Calculated properties

Ca1 O6 Sb2 Sn1 (R3), under +1.5% shear between [1-100] and [0001] by GGA-PBEsol (remark: without LO-TO splitting) → highest phonon wavenumber at q = 0 (without LO–TO splitting) 660 cm⁻¹
C1 N2 Nb3 (Amm2) by HISS → atomic volume 11 A^3/atom
TiW2MoSi8 (Pmmm) by PET-OMat-S (machine-learned potential) → lowest zone-center optical phonon frequency (negative if imaginary) 138.7 cm⁻¹
Ge1 La2 Mg1 O6 (R-3), uniaxial [11-20] strain of +3% by PBEsol+D3(BJ) → E(ε) − E(0) 6.621 meV atom⁻¹, σ (uniaxial, tension positive) 7.332 GPa
Mg1 S2 Sn1 (P63mc) by HSE06 hybrid DFT → calculated lowest direct bandgap 2.443 eV
TiRhAs (F-43m), +1% uniaxial strain along [111] by evGW@r2SCAN → calculated Eg 1.3 eV
Al1 Ba2 Ga3 O8 (P1) by MACE-MPA-0 (machine-learned potential) → shear sound speed (polycrystalline) 2.733 km s⁻¹, Debye temperature (elastic) 358.4 K
Rh1 Ta5 (C2/m) by HISS → calculated Eg 0.0 eV
Cs1 K1 Rb1 Sb1 (F-43m) by GGA-PBEsol → lowest zone-center optical phonon frequency (negative if imaginary) 46.90 cm⁻¹, optical anisotropy Δn (ne − no) 0.000
K2LuGaO4 (P2/m) by GGA-PBEsol → static εr 19
Co6 Ga3 Nb1 Ta2 (Immm) by GGA-PBEsol → ΔHf -0.4 eV/atom
Sr3Al2As4 (C2/m) by r2SCAN meta-GGA (remark: doubtful: the gap is so narrow that the bands may be inverted) → electron effective mass 0.31 m_e
MgHg2Zn5Te8 (P3m1) by revTPSS → calculated Eg 0.5 eV
LuNiF6 (R-3), on the lattice of LuRhF6 by GGA-PBEsol → average nearest-neighbor distance ⟨dNN⟩ 1.901 Å, mean bond length between the Ni site and its 6 nearest neighbours 1.870 Å
CaLaNS (R3m) by GGA-PBEsol → ΔHf -1.8 eV/atom
O2 Sr1 Zn1 (R-3m) by vdW-DF → lowest zone-center optical phonon frequency (negative if imaginary) 108.5 cm⁻¹